Calculations on HgZnTe2 (P3m1) with PBEsol yield a ρ_calc of 6.917 g/cm³, a mean distance to the closest neighbouring atom of 2.687 Å, a cell parameter a of 4.438 Å, a unit cell dimension c of 7.336 Å and a mean bond length at the Hg site for 4-fold coordination of 2.793 Å.

With LDA, we obtain for SrBaHfSnO6 (P4mm) (1 + 1 superlattice) a ρ_calc of 7.590 g/cm³, a mean distance to the closest neighbouring atom of 2.190 Å, a cell parameter a of 4.084 Å, a unit cell dimension c of 8.109 Å, a mean bond length at the Hf site for 6-fold coordination of 2.040 Å and a mean bond length at the Sn site for 6-fold coordination of 2.035 Å.

Calculations on intermetallic VW (Pm-3m) ((1,1) superlattice) with PBE yield a ρ_calc of 13.31 g/cm³, a mean distance to the closest neighbouring atom of 2.670 Å, a cell parameter a of 3.083 Å, a mean bond length at the V site for 8-fold coordination of 2.670 Å and a mean bond length at the W site for 8-fold coordination of 2.670 Å.

Calculations on the lead tin sulfide Pb₅SnS₆ (C2/m) with r2SCAN yield a ρ_calc of 7.079 g/cm³, a mean distance to the closest neighbouring atom of 2.949 Å, a cell parameter a of 7.288 Å, a length of lattice vector b of 12.62 Å, a unit cell dimension c of 7.287 Å and an angle between the a and c axes of the conventional cell of 109.5 deg.

Calculations on Fe₄Sb₂TeSe (P-6m2) ((1,1) superlattice) with PBEsol yield a ρ_calc of 8.576 g/cm³, a mean distance to the closest neighbouring atom of 2.494 Å, a cell parameter a of 3.910 Å, a unit cell dimension c of 9.850 Å, a mean bond length at the Te site for 6-fold coordination of 2.576 Å and a mean bond length at the Se site for 6-fold coordination of 2.546 Å.

Calculations on Zn2GeSe2S2 (P-42m) (2 + 2 superlattice) with LDA yield a ρ_calc of 4.743 g/cm³, a mean distance to the closest neighbouring atom of 2.296 Å, a cell parameter a of 5.411 Å, a unit cell dimension c of 10.17 Å, a mean bond length at the S site for 3-fold coordination of 2.277 Å and a mean bond length at the Se site for 3-fold coordination of 2.392 Å.

Calculations on the aluminum arsenide AlAs (P6₃mc) with PBE yield a ρ_calc of 4.538 g/cm³, a mean distance to the closest neighbouring atom of 2.693 Å, a cell parameter a of 2.866 Å, a unit cell dimension c of 10.48 Å and a mean bond length at the Al site for 4-fold coordination of 2.823 Å. Measurements on AlAs (F-43m) find a density of 3.72 g/cm³.

Calculations on GaAlAsP (R3m) ((4,4) superlattice) with PBE yield a ρ_calc of 3.787 g/cm³, a mean distance to the closest neighbouring atom of 2.418 Å, a cell parameter a of 3.975 Å, a unit cell dimension c of 77.90 Å, a mean bond length at the As site for 4-fold coordination of 2.459 Å and a mean bond length at the P site for 4-fold coordination of 2.410 Å.